First-principles data

When diffusion of the pair of substitutional B and a vacancy on Si sites along the (112)[1-10] symmetric tilt grain boundary in C11b MoSi2 is calculated with RPBE (remark: not checked against measurements), the segregation energy from the same defect in bulk MoSi2 (negative if bound) is -2.91 eV.